r2SCAN on HSE06 geometries predicts that Ca on Al's site next to Ge on Al's site in α-Al2O3 in R-3c (charge +2, spin 1, about C1 symmetry, nucleus: Al with 6 O at 1.80 to 2.19 Å, 2.19 Å from the atom with the most spin) (remark: the isotropic part lacks core polarization) has an isotropic ²⁷Al HFCC of -8.88 MHz and a ²⁷Al anisotropic hyperfine constant b (A∥ = a + 2b) of 0.15 MHz.
HSE06 on r2SCAN geometries predicts that an O atom (bonded to 1 In, 1 Ga and 1 Zn; 2.76 Å from the defect) at interstitial H (charge +1; as a hydroxyl; nearest metals Ga at 2.4 Å, Ga at 2.4 Å, Ga at 2.8 Å, Zn at 3.0 Å and Ga at 3.1 Å) in amorphous InGaZnO_x (In/Ga/Zn molar ratio 1/4/1) (remark: such values missed their lab check; a learned potential made the glass) has a ¹⁷O NMR quadrupolar coupling parameter C_Q of 4.41 MHz.
ωB97M-V//ωB97X-D3(BJ) (ωB97X-V for some structures) gives the gas-phase reaction between CoH(PF3)4 and atomic Cl yielding Co(PF3)4 and HCl by abstraction an Eckart tunneling correction factor for the highest transition state at 100 °C of 1, an Eckart tunneling correction factor for the highest transition state at 200 °C of 1, an Eckart tunneling correction factor for the highest transition state at 300 °C of 1 and an Eckart tunneling correction factor for the highest transition state at 400 °C of 1.
LAK with a full core hole on r2SCAN geometries predicts that an O atom (neighbours Ga at 1.85 Å (which has 4 O), Ga at 1.88 Å (4 O), Zn at 1.94 Å (4 O)) in amorphous Ga-Zn oxide (Ga:Zn = 1:1) (defect-free, quenched sample 1, 1 eV broadening, energy scale calibrated to ZnO's measured peak) (remark: such values missed their lab check; a learned potential made the glass) has an O K-edge absorption onset at a cross section of 0.25 Mb of 532.60 eV, an O K-edge XAS intensity-weighted average energy (IWAE, 528–548 eV) of 538.75 eV, an E_peak (O K-edge XAS, peak 1 of 2) of 534.3 eV and an O K-edge photoabsorption peak location (no. 2 of 2) of 536.5 eV.
G0W0@ωB97X-D3(BJ)//ωB97X-D3(BJ) gives gaseous BH3(OMe2) (name: (dimethyl ether)trihydridoboron) a vertical ionization energy from occupied level 7 (counted from the HOMO, degenerate levels as one) of 15.6 eV, a vertical ionization energy from occupied level 8 (counted from the HOMO, degenerate levels as one) of 17.6 eV, a vertical ionization energy from occupied level 9 (counted from the HOMO, degenerate levels as one) of 17.7 eV and a vertical ionization energy from occupied level 10 (counted from the HOMO, degenerate levels as one) of 19.0 eV.
r2SCAN predicts that a N dopant on an O site (N_O) in rutile GeO2 (total magnetic moment 1 μB for q = +4 and 0 μB for q = +3, metastable configuration at q = +3) (remark: it has rearranged away from the named sites; the same atoms are lower as another defect; one charge is never the lowest (negative U); one charge would lose its carrier to a band) has a ΔQ in the one-dimensional configuration coordinate diagram (+4/+3) of 2.41 amu^½ Å and a largest atomic displacement between the +4 and +3 charge states of 0.22 Å.
HSE06 gives a Co dopant on a Ti site (Co_Ti) in antiferrodistortive SrTiO3 (charge -1, spin 2, about C1 symmetry, nucleus: Ti with 6 O at 1.84 to 2.04 Å, 3.87 Å from the atom with the most spin, mean of 3 alike) (remark: the ground state is unsure; some of the distortion may be the host's own) a spin density integrated over the atom's Voronoi cell of 0.012 electrons, a s-orbital spin population in the atom's PAW sphere of 0.002 electrons, an atomic p spin population ρ_p (PAW sphere) of 0.003 electrons and a d-projected spin magnetization within the atom's PAW sphere of 0.012 electrons.
r2SCAN+rVV10 predicts that the band of the antisymmetric deformation of GeH3 bonded to Ge (mixed with the antisymmetric deformation of GeH3 bonded to Si; 2 modes per cell) at the reacting site after the step Ge2H6(g) → GeH3* + GeH3* (at the two atoms of one dimer (bare Si and bare Ge)) on Si (001) (2×1 phase, H-capped elsewhere) (2.4 nm² surface cell) (remark: the product may have lower forms) has a band composition (share of the assigned motion) of 56 %.
r2SCAN+rVV10 gives a free-standing wurtzite (P6_3mc) AlN(0001) slab with 2 cation layers (2×2 cell, adsorbates: OH⁻ (positive face) and H⁺ (negative face), coverage 3 per 33 Å² on each face) (remark: not checked against measurements; it may have no barrier to the lower form; only metastable) a cation layer 1–2 spacing (numbering from the +P face) of 2.494 Å.
RPBE gives diffusion of the pair of substitutional Zr and a vacancy on Si sites along the (114)[1-10] symmetric tilt grain boundary in C11b WSi2 (remark: not checked against measurements; may be too low, as the bulk's cell is small) a migration barrier in the easiest direction minus the bulk's, plus the segregation energy of -2.22 eV.
r2SCAN+rVV10 gives polar orthorhombic (Pca21) Hf0.5Zr0.5O2 with N on 3.12% of the anion sites and compensating vacancies on 1.56% of the O sites ((001) film at -2% biaxial strain, one quasi-random Hf16Zr16O61N2 cell) a volume/cation of 32.71 Å^3, an average anion off-centering along the polar direction, relative to the fluorite sites of 0.287 Å and an average in-plane normal stress, (σ_1 + σ_2)/2, tension positive of -10.1 GPa.
binary-encounter-Bethe (BEB) theory on G0W0 levels//ωB97X-D3(BJ) predicts that gaseous ZnCl(dmae) (name: chloro(2-dimethylaminoethoxo)zinc) (remark: not checked against measurements) has a rate coefficient for ionization by electron impact (Maxwell–Boltzmann distribution, k_BT_e = 2 eV) of 4.4e-16 m³/s, a rate coefficient for ionization by electron impact (Maxwell–Boltzmann distribution, k_BT_e = 3 eV) of 3.7e-15 m³/s, a rate coefficient for ionization by electron impact (Maxwell–Boltzmann distribution, k_BT_e = 5 eV) of 2.4e-14 m³/s and a rate coefficient for ionization by electron impact (Maxwell–Boltzmann distribution, k_BT_e = 10 eV) of 1.3e-13 m³/s.
r2SCAN gives a Zn atom (with a share of the trapped electrons; neighbours O at 1.93 and 1.97 Å; nearest metal Zn at 2.37 Å; 1.53 Å from the defect) at an O vacancy with one H 3.2 Å away (charge -1; as H on metal; the missing O was bonded to 4 Zn; the metals nearest to the vacant site are Zn at 1.5 Å, Zn at 1.6 Å, Zn at 2.0 Å, Zn at 2.7 Å and Zn at 3.2 Å) in amorphous In-Zn oxide (In:Zn = 1:3) (remark: a learned potential made the glass; it may ionize in a larger cell; metals trap two of the electrons, and in HSE06 such forms are almost never as stable as charge +1) a Δn_s in the atomic sphere relative to the same atom without the defect of 0.12.
r2SCAN+rVV10 predicts that a short-circuited W(110)/Hf0.5Zr0.5O2(001)/W(110) capacitor with a polar Pca2_1 film (8 cation monolayers of ordered alloy, misfit taken up by straining the bcc W, abrupt interfaces, no domain walls, 1/2 ML of N added at the top interface (ML = one per outermost cation), upward polarization referred to cubic fluorite) (remark: not checked against measurements) has a ΔΦ_Bn (top interface, vs. stoichiometric interface) of -0.08 eV.
r2SCAN predicts that Cl trapped at a vacancy of B in HfB2 in P6/mmm (Cl next to 1 B) (remark: not checked against measurements) has a binding energy of interstitial chlorine to the vacancy excluding ZPE (positive for attraction) of 6.12 eV and an E_bind(Cl_i–vacancy) incl. ZPE (attraction positive) of 6.15 eV.
PBEsol predicts that the step along [001] on the (110) surface of Ir in Fm-3m (unreconstructed, one layer high, from the vicinal (430) surface with terraces 9.5 Å wide, for the Ir atom with 6 neighbours within 3.25 Å) has an atomic shift from the bulk-truncated position perpendicular to the vicinal plane (positive toward the vacuum) of -0.17 Å, a mean signed deviation of bond lengths from their bulk values of -3.2 % and a centre of the occupied d band (ε_d − E_F) of -2.73 eV.
ωB97X-D3(BJ) gives gaseous Ti(C5Me5)H3⁺ (doublet, rearranged, cation of: trihydrido(pentamethylcyclopentadienyl)titanium) a Hirshfeld charge on Ti of 0.50 e and a Hirshfeld spin on Ti of 0.88.
HSE06 on r2SCAN geometries predicts that an O atom (bonded to 2 In and 2 Zn at 1.91 to 2.33 Å) in amorphous InGaZnO_x (In/Ga/Zn molar ratio 2/1/1) (quenched, defect-free, sample ID 8) (remark: such values missed their lab check; a learned potential made the glass) has a ¹⁷O NMR quadrupolar coupling parameter C_Q of 3.31 MHz.
r2SCAN+rVV10 gives AlEt3 adsorbed on fluorinated rutile TiO2(110), with 5.2 terminal F and 5.2 bridging F per nm² (non-dissociative adsorption, θ = 0.87 nm⁻²) (remark: the gap nearly closes, so it's sensitive to the cell and method; the surface is metastable, as it has a lower form; at best metastable, as a reacted form is lower in r2SCAN+rVV10) a shortest adsorbate-surface Al(ads)···F(surf) contact (non-bonded) of 2.94 Å, a largest Al-C bond length change, adsorbed minus free molecule of 0.032 Å and a largest adsorption-induced change in C-C bond length of -0.022 Å.
vdW-DF2 gives CpHf(NMe2)3/Al(111) (clean surface) (non-dissociative adsorption, θ = 0.91 nm⁻²) a d_min(N_ads-Al_surf) of 2.18 Å.
PBEsol ΔSCF on r2SCAN+rVV10 geometries gives a C atom (in C9H17N2O3Ti; bonded to H and 2 C; C-C 1.34 to 1.49 Å) of the adsorbed product of the step O-Ti(C5H5)(NMe2)2* + O3 → O-Ti(NMe2)2(C5H5O3)* (earlier: TiCp(NMe2)3 binds at O-H and loses NMe2 as HNMe2) on OH-terminated α-cristobalite SiO2(101) bearing 4.9 single Si–OH groups per square nanometer (adsorbate coverage of 0.61 per nm²) (remark: not checked against measurements; the product may have lower forms) a core-level C 1s binding-energy shift (relative to C bonded to H, 2 C and Ti in gaseous TiCp(NMe2)3) of -0.09 eV.
rev-vdW-DF2 gives AlCl3* dissociation to AlCl2* and Cl* on the Al/Ir-terminated IrAl(110) surface at a preadsorbed F coverage of 9.8 nm⁻² (supercell area of 1.02 nm²) (remark: the layer has a lower arrangement that the search missed; the surface itself rearranges; counts from the reactant's rearranged layer; the search may have missed a lower arrangement of the layer; may include a further rebuilding of the surface) a d_TS(Al-Cl), breaking bond of 2.92 Å, an abs(ν_imag) at the TS, rigid slab of 25 cm⁻¹, a transition-state net Bader charge of the adsorbate of 0.41 e and a ZPE correction to E_a,fwd of -0.01 eV.
r2SCAN gives an O atom (bonded to 2 In and 1 Ga; 3.34 Å from the defect) at an O vacancy (charge +2; the missing O was bonded to 2 In and 1 Ga; nearest metals In at 2.2 Å, In at 2.2 Å, Ga at 2.9 Å, In at 3.1 Å and Ga at 3.2 Å) in amorphous In-Ga-O with In:Ga = 2:1 (remark: not checked against measurements; a learned potential made the glass; without the cell's charged background, about 0.2 eV higher per unit of positive charge; with the core hole its sign may differ) an O 1s binding energy shift in the initial-state approximation, relative to the O mean in the pristine film of -0.55 eV and an initial-state O 1s core-level shift (CLS) from the same atom's binding energy in the pristine structure of -0.04 eV.
RPBE at r2SCAN's lattice predicts that a C dopant on an O site next to a Sc dopant on a Hf site (C_O–Sc_Hf) in m-HfO2 (charge +1, at a 3-fold site of O, C1 symmetry, local vibrational mode: the only one, mainly a stretch of O-C) (remark: its lab check passed, but had no case like this; the ground state's spin is unsure) has a harmonic wavenumber of 1257 cm⁻¹.